KTaO$_3$ in its perovskite form, (001) film, +2% biaxial epitaxial strain, Amm2, a$_{pc}$ ≤ b$_{pc}$
functional: PBEsol
remark: not checked against measurements
mean polar displacement of Ta along a: 0.105 Å
mean polar displacement of Ta along b: 0.104 Å
mean polar displacement of Ta along c: 0.000 Å